Computed values

At the DFT (PBE) level, a TiSiC$_{2}$(11$\bar{2}$0) slab (R3m, No. 160) (6.4 Å thick) shows a surface energy of 1.91 J/m2.
According to DFT-LDA, the (100) surface plane of α-cadmium sulfate (6.5 Å film) has an electron affinity of 5.07 eV.
According to PBE+D3(BJ), an ordered GaAs$_{0.6}$Sb$_{0.4}$(010) slab (Cm, No. 8) (6.3 Å thick) (remark: doubtful: it includes the strain energy of another functional's geometry) has a surface energy of 0.76 J/m2.
According to PBE+D3(BJ), a sheet of ZrSeTe (P-3m1) (1 layer) has an energy of formation of -0.99 eV/atom.
According to DFT (PBEsol), the (010) surface of MgZnO2 (Pmc21) (11.2 Å film) has a theoretical band gap of 1.71 eV. Experiment gives Mg0.5Zn0.5O (alloy) a band gap of 4.5 eV (film, metastable solid solution).
At the rVV10 level, an In$_{2}$S$_{2}$Se(100) slab (C2, No. 5) (14.8 Å thick) shows an electron affinity of 5.59 eV.
At the PBE+D3 level, ordered In$_{0.5}$Ga$_{0.5}$Se (Pm, No. 6) shows a theoretical smallest direct gap of 0.476 eV.
At the HSE06 hybrid DFT level, a sheet of SnS2 shows an ionization energy of 7.31 eV.
At the DFT (PBEsol) level, Sn substituting for Zr in ZrWN2 (P-6m2) (12.5% Sn) shows a density of states within about 0.4 eV of the Fermi level of 0.395 states/eV per atom.
At the r2SCAN+D3(BJ) level, a neutral selenium vacancy (site 4 of 6) in HfTaSe$_{3}$Te (Pm, No. 6) (24-site supercell) shows a mean outward shift of the defect site's first shell of neighbours of -0.056 Å and a largest shift of a host atom of 0.088 Å.
According to DFT-LDA, a sulfur-for-chlorine substitution in CsCl (Cmmm, No. 65) (doped with 25% sulfur and biaxially strained by -3% in the (110) plane) has a lattice constant a of 5.453 Å, a lattice constant b of 5.748 Å, a lattice constant c of 3.856 Å, a mean distance from the doped site to its 14 nearest neighbours of 3.626 Å and a change in volume per atom of 0.128 %.
According to r2SCAN meta-GGA, a PtNiSi$_{2}$(010) slab (Pmc2$_{1}$, No. 26) (11.7 Å thick) has a surface energy of 2.20 J/m2.